First-principles data

| crystal | system | functional | remark | minimum segregation energy over all sites, relative to the most stable bulk Ru site (negative if bound) [eV] |
|---|---|---|---|---|
| B at the (21-31) twin boundary in hcp Ru | 1.07 solute atoms per nm² | r²SCAN | this method missed its lab check | -2.27 |